Computed values

According to r²SCAN, SrRh2SiGe (space group P4/nmm) has a density of 7.242 g/cm³, a mean distance to the nearest neighbour of 2.614 Å, a lattice constant a of 4.245 Å, a lattice constant c of 10.03 Å and a shortest distance from Rh to another atom of 2.432 Å. According to rVV10, Co5CuAl4 (space group P4/mmm) (at 10 GPa) has a density of states within about 0.2 eV of the Fermi level of 0.661 states/eV per atom, a spin polarisation near the Fermi level of -26.98 % and a largest spin moment on one atom of 0.298 μB.